CO$_{2}$ on non-crystalline Si$_{3}$N$_{4}$ with surface densities of 4.3 NH$_{2}$ and 4.3 NH per nm², coverage 0.86 per nm², intact | RPBE-D3//r2SCAN+rVV10 (remark: not checked against measurements; one small patch, and a learned potential made the glass; the surface is metastable, as it has a lower form; at best metastable, as a reacted form is lower in r2SCAN+rVV10) | adsorption energy (negative if bound): -0.42 eV
HNMe2 adsorbed on hydroxylated hexagonal La2O3(0001), with 10.0 OH per nm², coverage 0.83 per nm², intact | HSE06-D3//r2SCAN+rVV10 (remark: not checked against measurements; one of several forms of this termination; the surface is metastable, as it has a lower form; a bond of the surface opens) | adsorption energy (negative if bound): -0.90 eV
hexafluoroacetylacetone (enol) adsorbed on fluorinated monoclinic HfO2(-111), with 18.3 F per nm², coverage 0.76 per nm², intact | HSE06-D3//r2SCAN+rVV10 (remark: not checked against measurements; the surface is metastable, as it has a lower form; a bond of the surface opens) | adsorption energy (negative if bound): -0.87 eV
H$_{2}$O/Co(0001), clean surface, coverage 1.19 per nm², intact | rev-vdW-DF2 (remark: the same calculation in r2SCAN+rVV10 missed its lab check) | adsorption energy (negative if bound): -0.43 eV